Calculated properties

We ran DFT (r2SCAN) on NaMgF3 [Pnma] and found that its hole mass (along b) is 11 m_e, its hole mass (along a) is 11 m_e and its hole mass (along c) is 14 m_e.
When K2BaBe2F8 [R-3m] is calculated with DFT (r2SCAN), the hole mass (in the ab plane) is 13 m_e.
When monoclinic C<sub>8</sub>H<sub>14</sub> [P2<sub>1</sub>/c] is calculated with r²SCAN+rVV10, the hole mass (along a) is 1.8 m_e and the hole mass (along b) is 2.8 m_e.
We ran r²SCAN+rVV10 on monoclinic CsBiSiS<sub>4</sub> [P2<sub>1</sub>/c] and found that its hole mass (along b) is 2.3 m_e, its hole mass (at 7° from c) is 6.1 m_e and its hole mass (at 7° from the normal to the bc plane) is 11 m_e.
We ran r²SCAN+rVV10 on hexagonal W<sub>2</sub>Se<sub>3</sub>S [P-6m2] and found that its hole mass (in the ab plane) is 0.76 m_e and its hole mass (along c) is 1.1 m_e.
We ran DFT (r2SCAN) on triclinic InPO<sub>4</sub>·H<sub>2</sub>O [P-1] and found that its hole mass (at 8° from [111]) is 3.6 m_e, its hole mass (at 15° from [01−1]) is 5.6 m_e and its hole mass (at 15° from a) is 20 m_e.
We ran DFT (r2SCAN) on rhombohedral Ag<sub>2</sub>Zn(CO<sub>3</sub>)<sub>2</sub> [R-3] and found that its hole mass (in the ab plane) is 5.0 m_e and its hole mass (along c) is 11 m_e.
We ran r²SCAN+rVV10 on triclinic C<sub>11</sub>H<sub>11</sub>CdN<sub>3</sub>O<sub>8</sub> [P-1] and found that its hole mass (at 4° from c) is 12 m_e.
We ran r²SCAN+rVV10 on tetragonal MgCdGeCl<sub>6</sub> [P4<sub>2</sub>nm] and found that its hole mass (in the ab plane) is 1.0 m_e and its hole mass (along c) is 18 m_e.
When trigonal HgGeS [P3m1] is calculated with r²SCAN+rVV10, the hole mass (in the ab plane) is 4.4 m_e and the hole mass (along c) is 0.15 m_e.
We ran r²SCAN+U on monoclinic VAsO<sub>2</sub>Br [P2<sub>1</sub>/m] and found that its hole mass (along b) is 2.9 m_e, its hole mass (along [101]) is 4.4 m_e and its hole mass (at 10° from [10−1]) is 24 m_e.
We ran r²SCAN+rVV10 on triclinic C<sub>12</sub>H<sub>14</sub>N<sub>2</sub>O<sub>3</sub> [P-1] and found that its hole mass (at 17° from c) is 6.7 m_e, its hole mass (at 29° from the normal to the bc plane) is 14 m_e and its hole mass (at 17° from [1−10]) is 26 m_e.
When rhombohedral cobalt metagermanate (CoGeO<sub>3</sub>) [R-3] is calculated with r²SCAN+U, the hole mass (in the ab plane) is 32 m_e and the hole mass (along c) is 23 m_e.
When hexagonal RaBe<sub>3</sub>O<sub>4</sub> [P-62c] is calculated with DFT (r2SCAN), the hole mass (in the ab plane) is 1.2 m_e and the hole mass (along c) is 2.5 m_e.
When K3NaRe2O9 [P63/mmc] is calculated with DFT (r2SCAN), the hole mass (in the ab plane) is 3.6 m_e.
When rhombohedral calcium orthotellurate (Ca<sub>3</sub>TeO<sub>6</sub>) [R-3] is calculated with DFT (r2SCAN), the hole mass (in the ab plane) is 2.6 m_e and the hole mass (along c) is 4.0 m_e.
When K6Br5Cl [C2/m] is calculated with r²SCAN+rVV10, the hole mass (at 4° from the normal to the ab plane) is 3.7 m_e and the hole mass (across that direction) is 3.4 m_e.
When monoclinic KLiPdF<sub>5</sub> [C2/c] is calculated with DFT (r2SCAN), the hole mass (along [101]) is 0.21 m_e and the hole mass (along b) is 49 m_e.
We ran r²SCAN+rVV10 on triclinic C<sub>12</sub>H<sub>9</sub>ClN<sub>2</sub>O [P-1] and found that its hole mass (at 9° from [1−11]) is 2.2 m_e, its hole mass (at 22° from [011]) is 7.2 m_e and its hole mass (at 17° from the normal to the bc plane) is 29 m_e.
We ran DFT (r2SCAN) on MgZn2F6 [P-31m] and found that its hole mass (in the ab plane) is 2.6 m_e and its hole mass (along c) is 6.0 m_e.
We ran r²SCAN+rVV10 on orthorhombic CsYCdS<sub>3</sub> [Cmcm] and found that its hole mass (along b) is 1.4 m_e, its hole mass (along a) is 1.5 m_e and its hole mass (along c) is 2.7 m_e.
When trigonal CsPrGeI<sub>6</sub> [P312] is calculated with r²SCAN+rVV10, the hole mass (in the ab plane) is 3.5 m_e and the hole mass (along c) is 5.2 m_e.
We ran r²SCAN+U on monoclinic MnPdRuO<sub>6</sub> [C2/c] and found that its hole mass (at 5° from [10−1]) is 1.6 m_e, its hole mass (along b) is 1.9 m_e and its hole mass (at 24° from the normal to the bc plane) is 3.3 m_e.
We ran DFT (r2SCAN) on monoclinic Cd<sub>2</sub>P<sub>3</sub>Cl [C2/c] and found that its hole mass (at 4° from c) is 0.41 m_e, its hole mass (along b) is 0.75 m_e and its hole mass (at 4° from the normal to the bc plane) is 0.78 m_e.